First-principles data

substitutional N at the O site in a-InGaZnO with In:Ga:Zn = 4:2:3, O site with Ga–O = 1.80 Å, Zn–O = 1.89 Å and In–O = 2.14 Å before defect formation by HSE (remark: a learned potential made the glass; not checked against measurements, and a related check on crystals missed; one site in one model) -> ΔE for filling V_O with ½N2 (q = 0 → -1, EF = E_CBM, negative if favorable) 0.37 eV, ΔE for filling V_O with ½N2 (q = +2 → -1, EF = E_CBM, negative if favorable) 0.25 eV
gaseous NbBr3, name: niobium tribromide by B2GP-PLYP-D3(BJ)//ωB97X-D3(BJ) (remark: the singlet is spin-contaminated, so the true gap is probably about twice this) -> ΔE(triplet → singlet) excluding zero-point energy 0.22 eV
the gas-phase dissociative electron attachment e⁻ + MoCl5(SH) → MoCl5 + SH⁻ by ωB97M-V//ωB97X-D3(BJ) (remark: not checked against measurements; far from the other functionals) -> thermochemical threshold at 0 K -1.82 eV
H-terminated Ge(100)-(2×1) with one H per dimer atom, reaction Ge-H* + SiH3(NiPr2) → Ge-SiH3* + HNiPr2 (ligand exchange on a hydrogen-ended surface), surface cell area 1.28 nm² by r2SCAN+rVV10 (remark: not checked against measurements) -> E_ads before reaction (negative = bound) -0.46 eV, reaction energy from separated reactants to separated products -0.15 eV, reaction energy ΔE, separated reactants → adsorbed products (before desorption) -0.40 eV, desorption energy of the gaseous product 0.25 eV
the reaction CCO* → C2* + O* on Cu(111) by rev-vdW-DF2 (remark: this method missed its lab check) -> activation energy (Ea) relative to the adsorbed reactant state 3.09 eV
formation of Si(OH)2(CH3)(NH2) and SiH3(OH) from Si(OH)2(CH3)(OSiH3) and NH3 in aqueous solution, in pure water, 1 M undissociated molecules, continuum solvation only by LC-ωPBE-D3(BJ)/SMD//B3LYP-D4 (remark: checked against only a few measurements) -> ΔrG(25 °C) 52.8 kJ mol⁻¹
bare GaN(000-1)-2×2 surface with Ga adatoms, reaction NH3(g) → NH2* + H* (dissociative adsorption; NH2 goes to the Ga adatom and H to the N rest atom) at an adatom and the nearest rest atom (bare Ga and bare N), surface cell area 1.05 nm² by r2SCAN+rVV10 (remark: not checked against measurements) -> E_ads before reaction (negative = bound) -1.48 eV, energy of the product relative to the separated reactants -2.85 eV
bare (0001) face of ruthenium, trichloro(cyclopentadienyl)hafnium adsorbed on a full inhibitor layer of aniline (bound by aniline → C6H6N* + ½ H2; 1.9 per nm²), less one molecule per cell,, 1.57 nm² surface unit cell by transition-state theory on r2SCAN+rVV10 (remark: not checked against measurements; with estimated vibrations) -> Arrhenius activation energy Ea,des for desorption of the intact molecule, T = 250 °C 2.63 eV, log10(A_des / s⁻¹) for molecular desorption at 250 °C 19.1, log10 of the rate constant for non-dissociative desorption in s⁻¹ at 150 °C -12.2, log10 of the rate constant for non-dissociative desorption in s⁻¹ at 250 °C -6.2, log10 of the rate constant for non-dissociative desorption in s⁻¹ at 350 °C -2.2
a regular Si-N bond near the interface of nitrided SiO2 on the polar faces of 4H-SiC, 0.3 Å into the amorphous SiO2 from interface 1, the Si face, (0001), of 4H-SiC against nitrided SiO2, total charge 0, reaction: Si-N + H2 → Si-H + H-N by r2SCAN+rVV10 + transition-state theory with a kT/h prefactor (remark: one path at one site in one model; more than one step, with one saddle converged; not checked against measurements) -> common logarithm of the forward rate coefficient in s⁻¹, with zero-point correction, at 125 °C -12.4, common logarithm of the forward rate coefficient in s⁻¹, with zero-point correction, at 400 °C -1.8, log10 of the ZPE-corrected reverse rate constant in s⁻¹ at 125 °C -0.9, log10 of the ZPE-corrected reverse rate constant in s⁻¹ at 400 °C 5.0
Pt adatom on free-standing monolayer h-BN by rev-vdW-DF2 (remark: not checked against measurements) -> binding energy of the free neutral atom to the sheet (positive if bound) 1.81 eV
AlClI2* → AlClI* + I* on the Al-terminated θ-CuAl2(001) surface by r2SCAN+rVV10//rev-vdW-DF2 (remark: the same calculation in rev-vdW-DF2 missed its lab check) -> activation energy (Ea) relative to the adsorbed reactant state 0.22 eV, ETS relative to the gas-phase reactant -1.85 eV
amorphous form of In2O3, O atom (bonded to 4 In; 3.30 Å from the defect) at interstitial H (charge -1; as H on metal; nearest metals In at 1.9 Å, In at 1.9 Å, In at 2.6 Å, In at 2.6 Å and In at 3.8 Å) by r²SCAN (remark: not checked against measurements; a learned potential made the glass; usually not the lowest form at this charge; without the cell's charged background, about 0.2 eV higher per unit of positive charge; with the core hole its sign may differ) -> O 1s binding energy shift in the initial-state approximation, relative to the O mean in the pristine film -0.23 eV, defect-induced initial-state shift in the O 1s binding energy of the same atom 0.01 eV
(001)-oriented SrTiO3/BaZrO3 perovskite superlattice, 3 and 1 cation planes in turn, stress-free, space group Pc, pseudocubic axes a ≤ b by GGA-PBEsol (remark: the same calculation in PBEsol on the r2SCAN+rVV10 structure missed its lab check) -> high-frequency dielectric constant along a 5.46, relative permittivity at optical frequencies for E ∥ b 5.46, c-axis electronic dielectric constant 5.72
substitutional F at the O site in a-InGaZnO with In:Ga:Zn = 5:1:3, O site, bond lengths before defect formation: 1.79 Å to Ga, 1.88 Å to Zn, 2.10 Å to In, εF at CBM, vs. ½F2 and ½O2 by HSE06 (relaxed in HSE06) (remark: a learned potential made the glass; not checked against measurements; one site in one model) -> formation energy in charge state +1 -1.25 eV
quartz (O2Si) in P3_221, O_{i}-As_{Si} complex, charge state -1 by r²SCAN (remark: such values missed their lab check) -> initial-state chemical shift of the oxygen 1s binding energy for one atom 3.1 Å from the centre of the defect, referenced to the perfect lattice -2.08 eV, initial-state chemical shift of the oxygen 1s binding energy for one atom 3.2 Å from the centre of the defect, referenced to the perfect lattice -1.51 eV, initial-state chemical shift of the oxygen 1s binding energy for one atom 3.3 Å from the centre of the defect, referenced to the perfect lattice -1.38 eV, initial-state chemical shift of the oxygen 1s binding energy for one atom 3.4 Å from the centre of the defect, referenced to the perfect lattice -0.77 eV, initial-state chemical shift of the oxygen 1s binding energy for one atom 3.9 Å from the centre of the defect, referenced to the perfect lattice -0.91 eV, initial-state chemical shift of the oxygen 1s binding energy for one atom 5.3 Å from the centre of the defect, referenced to the perfect lattice -1.12 eV
amorphous form of InGaZnO4, O atom (neighbours Ga at 1.79 Å (which has 3 O), Zn at 1.93 Å (5 O), Zn at 2.06 Å (6 O); 2.81 Å from the defect) at an O vacancy (charge +1; the missing O was bonded to 1 In, 1 Ga and 2 Zn; nearest metals Ga at 1.9 Å, Zn at 2.2 Å, Zn at 2.3 Å, In at 2.4 Å and Zn at 3.3 Å) by HSE06 on r2SCAN geometries (remark: a learned potential made the glass; it may ionize in a larger cell; this form is never the stable one in HSE06) -> s-projected atomic spin population (PAW sphere) 0.005 electrons, atomic p spin population (PAW sphere) 0.044 electrons
amorphous indium zinc oxide with an atomic In:Zn ratio of 1:3, O atom (neighbours Zn at 1.98 Å (which has 4 O), Zn at 2.04 Å (4 O), Zn at 2.15 Å (5 O), In at 2.29 Å (5 O), Zn at 2.29 Å (5 O)), defect-free, melt-quenched sample 2 by r²SCAN (remark: not checked against measurements; a learned potential made the glass) -> O 1s binding energy shift in the initial-state approximation, relative to the O mean in the pristine film -0.14 eV
Al in Fm-3m, Ir_{Al} center by r2SCAN + defect scattering theory -> dρ_0/dc (c → 0) 4.85 μΩ cm per at.%
substrate-free Hf0.5Zr0.5O2 film with a thickness of 6 cation layers, cut parallel to the (100) plane of the polar Pca21 crystal, [001] polar axis, layer-by-layer Hf/Zr ordering, adsorbate-free (2×1) cell by r2SCAN+rVV10 (remark: not checked against measurements) -> average bond length d_avg of O coordinated to 2 metal atoms at the surface with positive polarization charge 2.02 angstrom, average Bader charge of 2-fold coordinated O on the positive polar surface -1.27 e, average bond length d_avg of O coordinated to 3 metal atoms at the surface with positive polarization charge 2.08 angstrom, average Bader charge of 3-fold coordinated O on the positive polar surface -1.31 e, average bond length d_avg of O coordinated to 4 metal atoms at the surface with positive polarization charge 2.23 angstrom, average Bader charge of 4-fold coordinated O on the positive polar surface -1.34 e
regular Ge–Ge bond near the Ge(001)/GeO2 interface, 1.1 Å into the Ge from interface 1, total charge 0, reaction: Ge-Ge + H2O → Ge-OH + H-Ge by HSE (remark: one path at one site in one model; not checked against measurements) -> ETS − EIS 2.74 eV, Ea,rev 1.13 eV, energy of reaction (final minus initial state) 1.61 eV
argutite (GeO2), Vac_{Ge}-F_{O} complex, charge -2, spin 1/2, about Cs symmetry, nucleus: Ge with 6 O at 1.75 to 1.98 Å, 4.32 Å from the atom with the most spin by DD-PBE0 on HSE06 geometries -> ⁷³Ge NQCC (eQV_zz/h) 25.2 MHz, Voronoi spin population of the atom -0.001 electrons
the gas-phase dissociative electron attachment e⁻ + YCl3(NCMe) → YCl2(NCMe)⁻ (rearranged) + Cl, NCMe: acetonitrile by B2GP-PLYP-D3(BJ)//ωB97X-D3(BJ) (remark: not checked against measurements) -> thermochemical threshold at 0 K 1.78 eV
Si(001)-(2×1) with SB steps having rebonded edges and H passivation away from the reaction site, reaction Si2H6(g) → SiH3* + SiH3* (dissociative adsorption; SiH3 goes to the Si atom and SiH3 to the Ge atom) at two neighbouring rebonded atoms at a step's foot (bare Si and bare Ge), surface cell area 4.73 nm² by RPBE//r2SCAN+rVV10 (remark: r2SCAN+rVV10 missed its lab check on barriers) -> activation energy from the adsorbed state 0.48 eV, ETS relative to separated reactants 0.47 eV, Ea,rev 2.30 eV
gas-phase ion-pair formation e⁻ + SiH3Ph → SiH2Ph⁺ + H⁻ + e⁻ by B2GP-PLYP-D3(BJ)//ωB97X-D3(BJ) (remark: not checked against measurements) -> thermochemical threshold at 0 K 9.92 eV